First-principles data

TiIrSi [F$\bar{4}$3m, No. 216], (110)-oriented surface
functional: r2SCAN meta-GGA
work function φ: 4.0 eV

NaLiBi$_2$Te$_2$Se$_2$ [R$\bar{3}$m, No. 166]
functional: r²SCAN+rVV10
atomic volume: 28 Å³ per atom

Ti$_4$Pt$_{15}$Bi [R$\bar{3}$m, No. 166]
functional: r2SCAN meta-GGA
shear modulus G: 80 GPa
Young's modulus E: 211 GPa

Li$_7$Cd$_5$GaGe$_3$O$_{16}$ [P1, No. 1]
functional: r2SCAN meta-GGA
r2SCAN-calculated ε$_{inf}$: 3.47